Simulation summary

HSE06 predicts that an O vacancy with added N near the interface of amorphous Al2O3 on amorphous InGaZnO4 (0.7 Å into the amorphous InGaZnO4 from interface 2) (remark: one site in one model; this method missed its lab check) has a 14N isotropic hyperfine interaction at the main spin-bearing atom, charge state +3 of 21.2 MHz.